| Compound | Space group | System | Functional | Result | observed |
|---|---|---|---|---|---|
| orthorhombic Pd₁₃Cu₃ | Amm2 | substitutional platinum impurity at the palladium site (site 3 of 7), 1 in 26 | r2SCAN+rVV10 | mean density of states in a window of roughly ±0.4 eV centred on E_F 1.366 states/eV per atom | - |
| InNO2 | P3121 | - | MGGAC | hole effective mass (harmonic mean over directions) 0.769 m0 | - |
| tetragonal CaLaPd₅As₂ | P4/mmm | neutral arsenic on the palladium site (12-fold site), 36-atom cell | HSE06 hybrid DFT | mean density of states in a window of roughly ±0.4 eV centred on E_F 0.284 states/eV per atom | - |
| AgCl | P42/mnm | (100) surface, 3.5 Å film | HSE12 | IP 6.6 eV | AgCl (Fm-3m): ionisation energy = 7.55 eV (UPS) |